At the DFT-r2SCAN level, tetragonal Co₃Ge₂ (P4/mmm, no. 123) shows a formation energy of 0.06 eV/atom.

According to SevenNet-0 (machine-learned potential), trigonal CsScHgF₆ (P312, no. 149) has a formation energy of -2.86 eV/atom.

According to DFT-r2SCAN, orthorhombic Ga₂AlAsP₂ (C222₁, no. 20) has a formation energy of -0.56 eV/atom.

At the DFT-PBEsol level, orthorhombic Cu₂SiSe₃ (Cmc2₁, no. 36) shows a formation energy of -0.28 eV/atom.

According to DFT (LDA), cubic Tl₃SbBr₆ (Fm-3m, no. 225) (remark: doubtful: it includes the strain energy of another functional's geometry) has a formation energy of -0.78 eV/atom.

According to DFT-PBEsol, hexagonal TiPtSn (P6₃/mmc, no. 194) has a formation energy of -0.65 eV/atom.

According to DFT-PBEsol, monoclinic AgCu₇ (P2/m, no. 10) has a formation energy of 0.05 eV/atom.

According to PET-OMat-S (machine-learned potential), YTlSeTe (P-6m2) has a formation energy of -1.23 eV/atom.